SnAlBaH (P3m1, No. 156) by HSE06 → computed bandgap 1.08 eV
B2 FeCo (Pm-3m), transition: Curie by PBE force theorem, Monte Carlo → T_C (magnetic force theorem) 1762 K [lab value: Curie temperature = 980 °C (ordered cubic, CsCl type)]
FeCo3O4 (P21, No. 4) by r2SCAN+U → maximum on-site magnetic moment 3.27 Bohr magnetons, saturation magnetization 0.12 T, min(E_non-FM) − E_FM -65.7 meV per magnetic atom
Ta2O4TeI (Pm, No. 6) by mBJ → computed offset of the smallest direct gap above E_g from the modified Becke–Johnson (mBJ) potential 0.01 eV